First-principles data

Within DFT (LDA), the (11-20) surface plane of Al<sub>2</sub>PSb (R3m) (slab thickness = 10.3 Å) is found to have an electron affinity of 4.68 eV.
The (110) surface plane of In<sub>3</sub>NP<sub>2</sub> (Cmc2<sub>1</sub>) (slab thickness = 3.8 Å) was studied in DFT (r2SCAN), where its electron affinity equals 3.43 eV.
The (10-10) surface plane of AgAlSe<sub>2</sub> (R-3m) (slab thickness = 6.4 Å) was studied in DFT (r2SCAN), where its electron affinity equals 4.58 eV.
Within WC, the (100) surface plane of KCO<sub>2</sub>H (Cmcm) (slab thickness = 11.7 Å) is found to have an electron affinity of 2.48 eV.
Within rev-vdW-DF2, an atomically thin sheet of Ag<sub>2</sub>BrI (P6<sub>3</sub>mc) (2L) (remark: doubtful) is found to have an electron affinity of 5.09 eV.
The (11-20) surface plane of Ba<sub>2</sub>PI (R-3m) (slab thickness = 11.7 Å) was studied in HSE12+SOC, where its electron affinity equals 1.61 eV.
Within DFT (r2SCAN), the (11-20) surface of LaTlSSe (R3m) (6.4 Å film) is found to have an electron affinity of 2.76 eV.
Within sX-LDA, an atomically thin sheet of CoFCl (P2<sub>1</sub>/m) (layer count 1) is found to have an electron affinity of 2.52 eV.
A (010) slab of GaAlN<sub>2</sub> (about 8 Å thick, with boron in place of the outermost gallium) was studied in DFT (r2SCAN), where its electron affinity equals 3.52 eV.
The (010) surface of InAl2AsSb2 (Imm2) (19.4 Å film) was studied in r2SCAN+rVV10, where its electron affinity equals 4.23 eV.
Within r2SCAN+rVV10, the (001) surface plane of orthorhombic KCN (Pmmn) (slab thickness = 10.5 Å) is found to have an electron affinity of 1.47 eV.
Experimentally, ZnO (P63mc) has an electron affinity of 4.3 eV. The (001) surface of ZnO (Pnma) (10.4 Å film) was studied in DFT (r2SCAN), where its electron affinity equals 3.94 eV.
The (110) surface of Rb2VF2Cl4 (C2/m) (22.4 Å film) was studied in DFT (r2SCAN), where its electron affinity equals 5.24 eV.
The (100) surface plane of HgS (Pmmn) (slab thickness = 8.4 Å) was studied in DFT (r2SCAN), where its electron affinity equals 4.82 eV.
Neutral Pt on the Se site (site 1 of 2) in a sheet of Pt<sub>2</sub>SSe<sub>3</sub> (24-atom simulation cell) was studied in TM (remark: doubtful), where its electron affinity equals 4.44 eV.
Within DFT (r2SCAN), the (11-20) surface plane of MgHg<sub>2</sub>ZnTe<sub>4</sub> (R3m) (slab thickness = 6.8 Å) is found to have an electron affinity of 3.75 eV.
The (010) surface plane of Sc<sub>4</sub>BBrCl<sub>4</sub> (C2/m) (slab thickness = 3.6 Å) was studied in r2SCAN+SOC, where its electron affinity equals 2.63 eV.
An atomically thin sheet of W<sub>2</sub>SeTe<sub>3</sub> (P2/m) (2L) was studied in hybrid DFT (HSE06), where its electron affinity equals 3.40 eV.
A (11-20) slab of Rb<sub>2</sub>YScS<sub>4</sub> (thickness ≈ 8 Å) was studied in DFT (r2SCAN), where its electron affinity equals 2.09 eV.
An atomically thin sheet of RhClI<sub>2</sub> (C2/m) (2L) was studied in rVV10, where its electron affinity equals 4.85 eV.
Within PBEsol+D3(BJ), the (100) surface of Cs2SbOF5 (I4mm) (9.5 Å film) is found to have an electron affinity of 2.45 eV.
Within WC, an atomically thin sheet of TeSe<sub>2</sub> is found to have an electron affinity of 3.90 eV.
The (110) surface plane of K<sub>2</sub>LiGaAs<sub>2</sub> (Cmce) (slab thickness = 14.4 Å) was studied in DFT (r2SCAN), where its electron affinity equals 2.18 eV.
The (010) surface plane of ScAlO<sub>3</sub> (P2<sub>1</sub>/m) (slab thickness = 8.1 Å) was studied in DFT-PBEsol, where its electron affinity equals 1.82 eV.